DFT results

Ta₂Nb₅ (No. 139)
functional: r²SCAN
E_f: 0.0 eV/atom

CaGa₂I₈ (No. 12)
functional: r2SCAN+rVV10
Bader volume averaged over Ca sites: 14.6 Å^3
Bader volume averaged over Ga sites: 15.3 Å^3
Bader volume averaged over I sites: 52.6 Å^3

Pb₂AsAt (No. 166)
functional: HSE06
calculated E_g: 0.0 eV

C₁₇H₁₇N₃Zn (No. 15)
functional: r2SCAN+rVV10
C 2p PDOS per atom integrated over occupied states: 2.8
occupied C 2p band center relative to the valence band maximum: -5.32 eV

YUC₂ (No. 166)
functional: r²SCAN
product of resistivity and electron mean free path along the least favourable axis: 70.9 ×10⁻¹⁶ Ω m²

K₂AgSb (No. 63)
functional: r2SCAN+rVV10
mean Bader effective charge Q_B of K: 0.74 e
mean Bader effective charge Q_B of Ag: -0.35 e
mean Bader effective charge Q_B of Sb: -1.14 e

SrCa2Pd6PtB2 (R-3m)
functional: r²SCAN
ε′(633 nm): -3.9
imaginary dielectric function ε_2(633 nm): 17

CrCo₂ZnN (No. 123)
functional: r²SCAN
local magnetic moment on Cr: 1.85 μB
local magnetic moment on Co: 0.97 μB
local magnetic moment on Zn: -0.06 μB
local magnetic moment on N: -0.10 μB

LaBiSe₃ (No. 62)
functional: r2SCAN + SOC
spin-orbit-induced spin splitting in the valence band: 0.00 meV
coefficient α of the SOC-induced valence-band spin splitting: 0.00 eV Å
spin-orbit-induced spin splitting in the conduction band: 0.00 meV
spin-splitting parameter α of the conduction band: 0.00 eV Å

Ba₂ZnGe₃ (No. 194)
functional: r²SCAN
ε′(633 nm): 5.5
imaginary dielectric function ε_2(633 nm): 17

Ba₂Pd₃SnSb₄ (No. 115)
functional: r2SCAN+rVV10
R(450 nm): 43 %
R(550 nm): 45 %
R(633 nm): 48 %
R(650 nm): 48 %

Ti2TaCo (P4/mmm)
functional: r²SCAN
wavelength of the reflectance dip: 510 nm
reflectance at the dip: 52 %

Ti₂Co₂Ni (No. 63)
functional: r2SCAN + SOC
spin magnetization μ₀M: 0.06 T

Na₃Rh₃SnO₈ (No. 166)
functional: r²SCAN
cell volume per atom: 12 Å³/atom

CaSc₂Pd₄Zn (No. 166)
functional: r²SCAN
product of resistivity and electron mean free path along the least favourable axis: 13.7 ×10⁻¹⁶ Ω m²

MnV₂SbO₈ (No. 65)
functional: r2SCAN+U
mean Mn spin magnetic moment including the spin polarization it induces: 4 μB
mean V spin magnetic moment including the spin polarization it induces: 1 μB

MgZr6Zn (P4/mmm)
functional: r²SCAN
Zr–Zn nearest-neighbor distance: 3.07 Å
d_NN(Zr–Zr): 3.07 Å
Mg–Zr nearest-neighbor distance: 3.12 Å

Li14Mn2S9 (P-3)
functional: r²SCAN
density-of-states mass of conduction electrons: 1.4 mₑ
effective density of states for electrons at T = 300 K: 4.1e+19 per cm³
E(next same-spin CB) − E(lowest CB): 0.08 eV
effective mass of a hole (m*_h): 3.3 mₑ
DOS effective mass m*_DOS (holes): 6.0 mₑ
hole effective density of states (Nv) at 300 K: 3.7e+20 per cm³

Fr₂CrBr₄ (No. 139)
functional: r2SCAN+U+rVV10
CIE L*: 32
color coordinate a*: -2
b* (CIELAB color): -5
chroma C*: 5

Tl₃NpTi₂Te₆ (No. 12)
functional: r2SCAN+rVV10
Ti–Te nearest-neighbor distance: 2.86 Å
Np–Te nearest-neighbor distance: 3.08 Å
Tl–Te nearest-neighbor distance: 3.29 Å

Nb₄Pt₅Sn₅ (No. 82)
functional: r²SCAN
distance to the convex hull: 0.0 meV per atom
atomization energy per atom: 5.64 eV/atom
ρ_calc: 10.68 g/cm3
formation energy per atom including spin-orbit coupling: -0.606 eV/atom

FeCo₇ (No. 166)
functional: r²SCAN
d_NN(Co–Co): 2.42 Å
Fe–Co nearest-neighbor distance: 2.42 Å

BaAu₁₁Al (No. 12)
functional: r²SCAN
R(450 nm): 51 %
R(550 nm): 63 %
R(633 nm): 68 %
R(650 nm): 69 %

In₂Sn₂S₅ (No. 12)
functional: r2SCAN+rVV10 shifted to the HSE06 gap
calculated optical absorption onset relative to E_g: 0.07 eV
lowest photon energy with direct absorption coefficient α_dir ≥ 10 μm⁻¹: 1.96 eV
α_direct at λ = 589 nm: 11 per μm
ideal solar cell efficiency η (thickness L = 0.5 μm, direct absorption): 17.6 %

TiFePd14 (P4/mmm)
functional: r²SCAN
μ_0M_s: 0.26 T
spin polarization ratio at the Fermi level: -34 %

Na2MnUN4 (P2/m)
functional: r²SCAN
density-of-states mass of conduction electrons: 7.3 mₑ
effective density of states for electrons at T = 300 K: 5e+20 per cm³
E(next same-spin CB) − E(lowest CB): 0.36 eV
effective mass of a hole (m*_h): 1.4 mₑ
DOS effective mass m*_DOS (holes): 1.7 mₑ
hole effective density of states (Nv) at 300 K: 5.4e+19 per cm³

MnNiPtIn (F-43m)
functional: r²SCAN
wavelength of the reflectance dip: 610 nm
reflectance at the dip: 45 %

NiCoSe₄ (No. 10)
functional: r2SCAN+rVV10
imaginary part of the dielectric constant due to interband transitions at 0.5 eV: 30
imaginary part of the dielectric constant due to interband transitions at 0.75 eV: 27
imaginary part of the dielectric constant due to interband transitions at 1 eV: 28
imaginary part of the dielectric constant due to interband transitions at 1.25 eV: 30
imaginary part of the dielectric constant due to interband transitions at 1.5 eV: 24
imaginary part of the dielectric constant due to interband transitions at 2 eV: 22

RbScGeCl₆ (No. 149)
functional: r²SCAN
r2SCAN band gap before spin-orbit correction: 3.40 eV

Sr3Ga2N4 (C2/c)
functional: r2SCAN shifted to the HSE06 gap
refractive index in the long-wavelength limit: 2.34
electronic dielectric constant: 5.48
589 nm refractive index: 2.47
Δn (long-wavelength limit): 0.065
589 nm birefringence: 0.070
lowest photon energy with direct absorption coefficient α_dir ≥ 1 μm⁻¹: 2.85 eV

La₂PuO₆ (No. 71)
functional: r2SCAN+U
magnetic moment: 0.2 μ_B/atom

MgInSn4 (P21/c)
functional: r²SCAN
abs. cross section per particle volume (small sphere in water, 400–700 nm): 5.8 μm²/μm³
abs. cross section per particle volume (small sphere in water, 700–1350 nm): 1.5 μm²/μm³